{"compound": "trigonal Pt3NiAl6", "space_group": "P3m1, #156", "system": "Au_Pt center (site 2 of 3), on 1 of 9 sublattice sites", "method": "PBEsol", "DOS within ~0.4 eV of EF [states/eV per atom]": 0.209}
{"compound": "monoclinic WMoReS6", "space_group": "Cm, #8", "system": "2D form, 1 layer thick", "method": "r2SCAN+D3(BJ)", "enthalpy of formation [eV/atom]": -0.72}